Zr2BTe (P63/mmc) by BEEF-vdW → density of states within about 0.2 eV of the Fermi level 0.524 states/eV per atom
Hf2CN (P4/nmm), (110) surface, 4.6 Å film by AM05 (remark: doubtful) → density of states within about 0.2 eV of the Fermi level 0.255 states/eV per atom
anti-ThCr2Si2-type Gd2BiO2 by DFT (r2SCAN) → density of states within about 0.2 eV of the Fermi level 0.127 states/eV per atom, spin polarisation near the Fermi level -2.58 %, largest spin moment on one atom 6.915 μB
intermetallic Ta2Pd4Au3(0 0 1) surface (C2/m), 16.3 Å thick by hybrid DFT (HSE06) → density of states within about 0.2 eV of the Fermi level 0.319 states/eV per atom
Ta2VFe (P4/mmm) by DFT-PBEsol → density of states within about 0.2 eV of the Fermi level 0.667 states/eV per atom, mean Fermi velocity 3.986 10⁵ m/s, spin polarisation near the Fermi level 11.23 %, shear modulus (Hill average) 88.11 GPa, Young's modulus (Hill average) 234.0 GPa, elastic constant C11 354.6 GPa
intermetallic Y4AgAl3, (110)-oriented slab, thickness ≈ 10 Å by DFT (r2SCAN) → density of states within about 0.2 eV of the Fermi level 0.629 states/eV per atom
Ti2TaCo3 (P4/mmm), (101) surface, 5.5 Å film by DFT-PBEsol → density of states within about 0.2 eV of the Fermi level 1.092 states/eV per atom
Sc4RuPd3 (P4/mmm), (110) surface, 9.1 Å film by hybrid DFT (HSE06) (remark: doubtful) → density of states within about 0.2 eV of the Fermi level 0.419 states/eV per atom
Pd2Au2AgCu2 (C2/m), (001) surface, 11.8 Å film by BEEF-vdW → density of states within about 0.2 eV of the Fermi level 0.304 states/eV per atom
TaV2Si6 (C222), (001) surface, 19.2 Å film by r²SCAN+SOC → density of states within about 0.2 eV of the Fermi level 0.493 states/eV per atom
intermetallic Ca2Zn3(1 0 0) surface (P4/mbm), 14.1 Å thick by DFT-PBEsol (remark: doubtful) → density of states within about 0.2 eV of the Fermi level 0.671 states/eV per atom
intermetallic HfV6Sn6(10-11) surface (P6/mmm), 4.1 Å thick by optB88-vdW → density of states within about 0.2 eV of the Fermi level 1.001 states/eV per atom